Computed values

PBEsol on r²SCAN geometries run on WSi2 (I4/mmm), vacancy-assisted copper migration, on the W sublattice, in a pair with one W vacancy (remark: not checked against measurements; an upper bound; activation energies built on it missed their lab check) finished: migration barrier (within the (001) plane) = 6.89 eV, upper bound on the migration barrier (in all three dimensions) = 7.39 eV, top of the highest hop in which the guest moves (above the lowest guest-vacancy pair) = 2.33 eV
r²SCAN run on CuAl2 (I4/mcm), In migration by the vacancy mechanism, on Al's site, paired with a vacancy of Al (remark: not checked against measurements; activation energies built on it missed their lab check) finished: migration barrier (within the (110) plane) = 0.88 eV, upper bound on the migration barrier (in all three dimensions) = 1.18 eV, top of the highest hop in which the guest moves (above the lowest guest-vacancy pair) = 0.88 eV
r²SCAN run on MoSi2 (I4/mmm), Mo migration by the vacancy mechanism, self-diffusion (remark: not checked against measurements; a structure wasn't relaxed in its final electronic state; activation energies built on it missed their lab check) finished: migration barrier (within the (001) plane) = 6.48 eV, upper bound on the migration barrier (in all three dimensions) = 9.01 eV
GGA-PBEsol run on wurtzite GaN (P63mc), Ru migration by the interstitial mechanism, path: the lowest for long-range travel within one plane, charge +2 (remark: a change of spin could lower the barrier; not checked against measurements) finished: migration barrier = 2.37 eV, migration volume (positive if pressure raises the barrier) = 7.4 Å³, slope of the migration barrier with tensile biaxial strain in the (001) plane = 15 meV/%, slope of the migration barrier with tensile strain under uniaxial stress along [100] (minimum over orientations) = -15 meV/%, slope of the migration barrier with tensile strain under uniaxial stress along [100] (maximum over orientations) = 44 meV/%
GGA-PBEsol run on Mo (Im-3m), F_i diffusion, path: the lowest for long-range travel finished: migration barrier = 0.24 eV
HSE06 on r²SCAN geometries run on TiAlN2 (I4_1/amd), Ru_i diffusion, ordered alloy (remark: not checked against measurements; a hybrid on so coarse a k-mesh is unreliable in a metal) finished: migration barrier (along [100]) = 0.83 eV
HSE run on diamond cubic Si (Fd-3m), B migration by the interstitial mechanism, path: the lowest for long-range travel, charge -1 finished: migration barrier = 0.66 eV
GGA-PBEsol run on Pt (Fm-3m), C migration by the interstitial mechanism, path: the lowest for long-range travel finished: migration barrier = 1.08 eV
r²SCAN run on hexagonal La2O3, zirconium–vacancy pair moving on the lanthanum sublattice, path: the lowest for long-range travel within one plane, charge -2 (remark: not checked against measurements) finished: migration barrier = 1.81 eV
RPBE on r²SCAN geometries run on TaN (P-6m2), vacancy-assisted aluminum migration, on the Ta sublattice, in a pair with one Ta vacancy (remark: not checked against measurements; a structure wasn't relaxed in its final electronic state; activation energies built on it missed their lab check) finished: migration barrier (within the (001) plane) = 3.20 eV, upper bound on the migration barrier (in all three dimensions) = 4.01 eV, top of the highest hop in which the guest moves (above the lowest guest-vacancy pair) = 1.12 eV
GGA-PBEsol run on single Cu adatom on the fcc Cu (111) surface, unreconstructed surface, larger 150-site supercell (remark: the same calculation in r2SCAN missed its lab check) finished: migration barrier = 0.05 eV
HSE run on cassiterite (SnO2), In_i diffusion, path: the lowest for long-range travel along one line, charge +3 (remark: not checked against measurements) finished: migration barrier = 0.37 eV
GGA-PBEsol run on HfO2 (Pca2_1), nitrogen–vacancy pair moving on the oxygen sublattice, path: the lowest for long-range travel along one line, charge -1 (remark: a change of spin could lower the barrier; not checked against measurements) finished: migration barrier = 2.56 eV
GGA-PBEsol run on Si adatom on the Ni/Si-terminated L1_2-Ni3Si(100) surface, surface atoms repositioned to the most stable arrangement identified in the cell of the ideal termination (remark: the same calculation in r2SCAN missed its lab check on pure metals' adatoms; may include the magnetism of the slab's underside; uses lower magnetic states in which it wasn't relaxed) finished: migration barrier = 0.59 eV, activation energy of diffusion, formation plus migration (stoichiometric crystal at 300 °C) = 2.12 eV
GGA-PBEsol run on face-centered cubic Au, platinum–vacancy pair moving on the gold sublattice, path: the lowest for long-range travel finished: migration barrier = 1.22 eV
HSE run on rock-salt MgO, N_i diffusion, path: the lowest for long-range travel, charge -1 (remark: not checked against measurements) finished: migration barrier = 1.44 eV
r²SCAN run on TiN (Fm-3m), vacancy-assisted platinum migration, on the N sublattice, in a pair with one N vacancy (remark: not checked against measurements; activation energies built on it missed their lab check) finished: migration barrier (in all three dimensions) = 3.50 eV, top of the highest hop in which the guest moves (above the lowest guest-vacancy pair) = 1.82 eV
HSE run on wurtzite AlN (P63mc), Pt migration by the interstitial mechanism, path: the lowest for long-range travel within one plane, charge 0 (remark: not checked against measurements) finished: migration barrier = 1.32 eV, migration volume (positive if pressure raises the barrier) = 2.8 Å³, slope of the migration barrier with tensile biaxial strain in the (001) plane = 3 meV/%, slope of the migration barrier with tensile strain under uniaxial stress along [100] (minimum over orientations) = -4 meV/%, slope of the migration barrier with tensile strain under uniaxial stress along [100] (maximum over orientations) = 4 meV/%
RPBE run on RuSi (Pm-3m), Ru on Si's site paired with one Si vacancy (remark: the same calculation in r2SCAN missed its lab check on diffusion in compounds; uses lower magnetic states in which it wasn't relaxed) finished: migration barrier = 1.72 eV, activation energy of diffusion, formation plus migration (stoichiometric crystal at 300 °C) = 6.44 eV
optB86b-vdW on r²SCAN geometries run on NiAl (Pm-3m), vacancy-assisted silicon migration, on the Al sublattice, in a pair with one Al vacancy (remark: not checked against measurements; an upper bound; activation energies built on it missed their lab check) finished: migration barrier (in all three dimensions) = 1.75 eV, top of the highest hop in which the guest moves (above the lowest guest-vacancy pair) = 1.67 eV
optB86b-vdW on r²SCAN geometries run on IrO2 (P4_2/mnm), Al_i diffusion (remark: not checked against measurements) finished: migration barrier (along [001]) = 0.42 eV, migration barrier (in all three dimensions) = 1.78 eV, solution energy at the highest saddle (against bulk Al) = -0.46 eV
GGA-PBEsol run on Ni vacancy on Al-terminated D513 Ni2Al3(10-10), most stable termination, unreconstructed (remark: the same calculation in r2SCAN missed its lab check on pure metals' adatoms; its lowest form is Al vacancy plus Al on Ni's site; a lower path may exist) finished: migration barrier (along [010]) = 2.25 eV, activation energy of diffusion, formation plus migration (along [010], stoichiometric crystal at 300 °C) = 2.47 eV, saddle-point energy relative to the unreconstructed defect (along [010]) = 2.25 eV, migration barrier (across [010]) = 2.43 eV, activation energy of diffusion, formation plus migration (across [010], stoichiometric crystal at 300 °C) = 2.65 eV, saddle-point energy relative to the unreconstructed defect (across [010]) = 2.43 eV
optB86b-vdW on r²SCAN geometries run on RuAl (Pm-3m), Sn migration by the vacancy mechanism, on Al's site, paired with a vacancy of Al (remark: not checked against measurements; a structure wasn't relaxed in its final electronic state; activation energies built on it missed their lab check) finished: migration barrier (in all three dimensions) = 3.15 eV, top of the highest hop in which the guest moves (above the lowest guest-vacancy pair) = 3.14 eV
HSE run on HfZrO4 (Pc), Ta_i diffusion, an ordered alloy, path: the lowest for long-range travel along one line, charge +2 (remark: not checked against measurements) finished: migration barrier = 2.78 eV
GGA-PBEsol run on the Ir vacancy on fcc Ir(331), in a larger cell of 180 sites, ideal cut (remark: the same calculation in r2SCAN missed its lab check on pure metals' adatoms) finished: migration barrier (along [-110]) = 2.01 eV, migration barrier (across [-110]) = 2.30 eV
optB86b-vdW on r²SCAN geometries run on Ti2N (P4_2/mnm), vacancy-assisted manganese migration, on the Ti sublattice, in a pair with one Ti vacancy (remark: not checked against measurements; activation energies built on it missed their lab check) finished: migration barrier (within the (001) plane) = 2.18 eV, upper bound on the migration barrier (in all three dimensions) = 2.30 eV, top of the highest hop in which the guest moves (above the lowest guest-vacancy pair) = 1.97 eV
RPBE run on the Si adatom on Os/Si-terminated CsCl-type OsSi(110), ideal cut (remark: the same calculation in r2SCAN missed its lab check on pure metals' adatoms; this ideal face wouldn't be stable in equilibrium) finished: migration barrier (along [001]) = 0.58 eV, migration barrier (across [001]) = 0.27 eV
GGA-PBEsol run on silicon adatom on the silicon-terminated (021) face of C49-phase TiSi2, surface atoms repositioned to the most stable arrangement identified in the cell of the ideal termination (remark: the same calculation in r2SCAN missed its lab check on pure metals' adatoms; uses lower magnetic states in which it wasn't relaxed) finished: migration barrier (along [100]) = 0.49 eV, activation energy of diffusion, formation plus migration (along [100], stoichiometric crystal at 300 °C) = 0.82 eV, migration barrier counted from the lowest metastable state on its path (along [100]) = 0.49 eV
RPBE on r²SCAN geometries run on HfN (Fm-3m), vacancy-assisted nickel migration, on the N sublattice, in a pair with one N vacancy (remark: not checked against measurements; activation energies built on it missed their lab check) finished: migration barrier (in all three dimensions) = 3.06 eV, top of the highest hop in which the guest moves (above the lowest guest-vacancy pair) = 3.06 eV
optB86b-vdW on r²SCAN geometries run on Ti5Si3 (P63/mcm), Zn migration by the interstitial mechanism (remark: not checked against measurements) finished: migration barrier (along [001]) = 1.00 eV, upper bound on the migration barrier (in all three dimensions) = 3.79 eV, solution energy at the highest saddle (against bulk Zn) = 2.11 eV
r²SCAN run on RhSi (Pnma), Si_i (remark: this method missed its lab check on diffusion in compounds; a lower path may exist) finished: migration barrier (along a) = 1.42 eV, activation energy of diffusion, formation plus migration (along a, stoichiometric crystal at 300 °C) = 4.37 eV
r²SCAN run on TaSi2 (P6_222), Si–vacancy pair on the Ta sublattice (remark: this method missed its lab check on diffusion in compounds; a lower path may exist) finished: migration barrier (in the basal plane) = 4.93 eV, activation energy of diffusion, formation plus migration (in the basal plane, stoichiometric crystal at 300 °C) = 9.98 eV, migration barrier counted from the lowest metastable state on its path (in the basal plane) = 4.70 eV, migration barrier (along c) = 4.55 eV, activation energy of diffusion, formation plus migration (along c, stoichiometric crystal at 300 °C) = 9.60 eV